Simulation summary

LAK on r2SCAN geometries run on amorphous InGaZnO4 cooled from the melt at 270 K/ps, In atom (bonded to 6 O; 3.68 Å from the defect) at an O vacancy holding one H (charge -1; as H on metal; the missing O was bonded to 1 In, 1 Ga and 2 Zn; nearest metals Zn at 1.7 Å, Zn at 1.8 Å, Ga at 1.8 Å, In at 2.6 Å and Zn at 3.3 Å) (remark: such values missed their lab check, which had only other elements; a learned potential made the glass; it may ionize in a larger cell; metals trap two of the electrons, and in HSE06 such forms are almost never as stable as charge +1) finished: C_Q(¹¹⁵In) = -123 MHz